formula  case  functional  remark  activation energy from the adsorbed state [eV]  transition-state energy relative to the separated reactants [eV]  reverse activation barrier with respect to the adsorbed final state [eV]
(100)-oriented Si0.5Ge0.5 with a 2×1 surface whose dimer atoms each carry one H  etch step (*Si)2(*SiH)Ge(OH) + H2O(g) + H2O(g) → (*Si)(*SiH)Ge(OH)2 + *SiH + H2O(g) (H2O breaking the Ge-Si back bond, with a second H2O as the proton's relay), at the Ge atom initially bonded to one O (1.81 Å) and three Si (2.40, 2.41, 2.46 Å), 2.41 Å bond cleaved, 1.22 nm² surface cell  r2SCAN+rVV10  this method missed its lab check on barriers; one random arrangement of the alloy  2.06  1.03  1.27